Computed values

AlN(0001) with 75% OH and 25% H2O on the top-layer Al sites, Cl atom (bonded to Mo; one of 2 alike) of intact adsorbed MoO2Cl2, areal coverage of 1.00 per square nanometer by r²SCAN+rVV10 (remark: the slab has an unscreened polarization field; the surface is metastable, as it has a lower form) => d_Cl-Mo 2.29 angstrom, height z (z = 0 at the top heavy atom of the adsorbate-free surface) 4.4 angstrom
bare CoSi2(111), ending in a Si-Co-Si trilayer, Cl atom (bonded to Mo, and to Si of the surface; one of 2 alike) of intact adsorbed MoOCl4, coverage 0.91 per nm² by r²SCAN+rVV10 (remark: partly dissociated, with a bond stretched by over 18%; at best metastable, as a reacted form is lower) => d_Cl-Mo 2.59 angstrom, adsorbate–surface Cl–Si bond length 2.23 angstrom, height z (z = 0 at the top heavy atom of the adsorbate-free surface) 2.0 angstrom
bare Rh(111), Cl atom (bonded to Mo, and to 2 Rh of the surface; one of 2 alike) of intact adsorbed MoOCl4, coverage 1.01 per nm² by r²SCAN+rVV10 (remark: at best metastable, as a reacted form is lower) => d_Cl-Mo 2.45 angstrom, adsorbate–surface Cl–Rh bond length 2.47 angstrom, height z (z = 0 at the top heavy atom of the adsorbate-free surface) 2.1 angstrom
Ni(111) (clean surface), Cl atom (in ClMoO2; bonded to Mo) of reacted MoO2Cl2 (split into ClMoO2 (on Ni) and Cl (on Ni)), areal coverage of 1.20 per square nanometer by r²SCAN+rVV10 (remark: other products may be lower) => d_Cl-Mo 2.27 angstrom, height z (z = 0 at the top heavy atom of the adsorbate-free surface) 3.5 angstrom
bare zinc-blende ZnS(110), Cl atom (bonded to Mo; one of 2 alike) of intact adsorbed MoO2Cl2, areal coverage of 0.82 per square nanometer by r²SCAN+rVV10 => d_Cl-Mo 2.31 angstrom, height z (z = 0 at the top heavy atom of the adsorbate-free surface) 3.0 angstrom